Computed values

MnSbSe4 (space group C2/m, No. 12) / r²SCAN+rVV10 / C46: -4.0 GPa
GaTaO4 (gallium orthotantalate) (space group C2/m, No. 12) / r2SCAN / C46: -4.4 GPa
MgIn2Se4 (magnesium indium selenide) (space group P-42m, No. 111) / r²SCAN+rVV10 / C11: 52.8 GPa / C12: 36.1 GPa / C13: 28.0 GPa / C33: 45.9 GPa / C44: 24.5 GPa / C66: 31.4 GPa
GaCrTe3 (space group Pnma, No. 62) / r²SCAN+rVV10 / C11: 40.7 GPa / C12: 17.0 GPa / C13: 21.7 GPa / C22: 84.5 GPa / C23: 11.7 GPa / C33: 38.6 GPa